DFT results

Calculations on the bismuth sulfide Bi3S4 [R-3m, no. 166] (+1.6% biaxial strain in the (0001) plane) with OFR2 yield an electronic density of states near the Fermi level (within about 0.2 eV) of 0.337 states/eV per atom. Calculations on Ge2 Mg2 O8 Sn1 [C2/m, no. 12] with B3LYP yield a calculated min. direct gap of 5.243 eV.